Q: What does LAK ΔSCF on r2SCAN geometries give for an In atom (neighbours O at 2.11, 2.11, 2.13, 2.17, 2.20 and 2.31 Å; nearest metal Zn at 2.95 Å) in amorphous InGaZnO_x (In/Ga/Zn molar ratio 2/1/3) (undefected host, quenched structure no. 4) (remark: not checked against measurements; a learned potential made the glass)?
A: The indium 3d core-level binding energy minus its mean value in the film without defects is -0.71 eV.

Q: What does HSE06 ΔSCF on r2SCAN geometries give for an In atom (with a share of the trapped electrons; neighbours O at 2.12, 2.14, 2.14, 2.15 and 2.40 Å; nearest metal Ga at 2.68 Å; 2.22 Å from the defect) at an O vacancy (charge 0; the missing O was bonded to 1 In and 2 Ga; nearest metals Ga at 1.2 Å, In at 2.2 Å, Ga at 2.6 Å, Ga at 2.8 Å and Ga at 3.5 Å) in In-Ga-O in the amorphous phase (In:Ga at. ratio 1:2) (remark: not checked against measurements; a learned potential made the glass)?
A: The indium 3d core-level binding energy minus its mean value in the film without defects is -0.95 eV.

Q: What does r2SCAN ΔSCF give for an In atom (with a share of the trapped electrons; neighbours O at 2.17, 2.17, 2.21 and 2.22 Å; nearest metal In at 2.96 Å; 1.8 Å from the defect) at an O vacancy holding one H (charge -1; as H on metal; the missing O was bonded to 3 In; nearest metals In at 1.8 Å, In at 2.2 Å, In at 2.2 Å, In at 2.9 Å and In at 3.6 Å) in amorphous InGaZnO_x (In/Ga/Zn molar ratio 10/1/1) (remark: not checked against measurements; a learned potential made the glass; it may ionize in a larger cell; metals trap two of the electrons, and in HSE06 such forms are almost never as stable as charge +1; without the cell's charged background, about 0.2 eV higher per unit of positive charge)?
A: The indium 3d core-level binding energy minus its mean value in the film without defects is -0.76 eV.

Task: estimate the HSE06 ΔSCF on r2SCAN geometries result for an In atom (neighbours O at 2.12, 2.23, 2.24, 2.25, 2.45 and 2.52 Å; H at 1.91 Å; nearest metal In at 3.22 Å; 1.91 Å from the defect) at interstitial H (charge -1; as H on metal; nearest metals In at 1.9 Å, In at 2.0 Å, In at 2.8 Å, In at 3.3 Å and In at 3.6 Å) in amorphous In2O3 (remark: not checked against measurements; a learned potential made the glass; usually not the lowest form at this charge; without the cell's charged background, about 0.2 eV higher per unit of positive charge).
Answer: indium 3d core-level binding energy minus its mean value in the film without defects -0.18 eV

Q: What does r2SCAN ΔSCF give for the nearest metal to an H on metal at an O vacancy holding two H (charge 0) in In-Ga-O in the amorphous phase (In:Ga at. ratio 2:1) (remark: not checked against measurements; a learned potential made the glass; some sites aren't minima in HSE06; some sites include a lasting rearrangement of the glass)?
A: The mean In 3d core-level binding-energy shift over 7 In sites (relative to the In mean in the defect-free film) is 0.04 eV, the In 3d BE shift vs. the defect-free film's In mean (lowest of 7 In sites) is -0.20 eV, the XPS binding-energy shift of In 3d from the indium average in the defect-free film (highest value among 7 sites where the probed atom is In) is 0.40 eV, the 1-standard-deviation spread of the In 3d XPS chemical shift over the 7 sites at which that atom is indium is 0.23 eV, the site-averaged indium 3d core-electron binding energy shift (ΔCEBE) for the 3 sites bonded to 4 oxygen and 1 hydrogen atoms, relative to the indium mean in the defect-free film is -0.11 eV and the site-averaged indium 3d core-electron binding energy shift (ΔCEBE) for the 4 sites bonded to 5 oxygen and 1 hydrogen atoms, relative to the indium mean in the defect-free film is 0.15 eV.

Task: estimate the r2SCAN ΔSCF result for an In atom (with a share of the trapped electrons; neighbours O at 2.10, 2.28 and 2.33 Å; H at 1.86 Å; nearest metal Ga at 2.60 Å; 1.84 Å from the defect) at an O vacancy with one H 2.3 Å away (charge -1; as H on metal; the missing O was bonded to 2 In and 2 Ga; the metals nearest to the vacant site are In at 1.8 Å, Ga at 2.2 Å, In at 2.4 Å, Ga at 2.4 Å and In at 2.8 Å) in amorphous In-Ga-Zn oxide (In:Ga:Zn = 3:2:1) (remark: not checked against measurements; a learned potential made the glass; metals trap two of the electrons, and in HSE06 such forms are almost never as stable as charge +1; without the cell's charged background, about 0.2 eV higher per unit of positive charge).
Answer: indium 3d core-level binding energy minus its mean value in the film without defects -0.33 eV

Task: estimate the r2SCAN ΔSCF on HSE06 geometries result for an In atom (bonded to 3 O at 2.03 to 2.18 Å and 1 In at 2.75 Å; 2.9 Å from the defect's centre; 1.1 Å into the amorphous InGaZnO4 from the interface) at an O vacancy with added H (charge +1; 1.3 Å into the amorphous SiO2 from the interface) in a stack of amorphous SiO₂ on an amorphous InGaZnO₄ substrate (remark: atoms' shifts narrowly missed their lab check; one small model of the interface; includes a wider rearrangement of the stack; atoms move off their sites; the passivant doesn't stay bonded at the defect; a lower structure may be missing).
Answer: EB(In 3d, with defect) − EB(In 3d, same atom without defect) -0.22 eV

Q: What does HSE06 ΔSCF give for an In atom (bonded to 5 O at 2.02 to 2.20 Å; 2.9 Å from the defect's centre; 1.1 Å into the amorphous In3GaZn2O8 from the interface) at interstitial O (charge 0; 1.0 Å into the amorphous HfO2 from the interface) in a stack of amorphous HfO₂ on an amorphous In₃GaZn₂O₈ substrate (remark: atoms' shifts narrowly missed their lab check; one small model of the interface)?
A: The EB(In 3d, with defect) − EB(In 3d, same atom without defect) is -0.04 eV.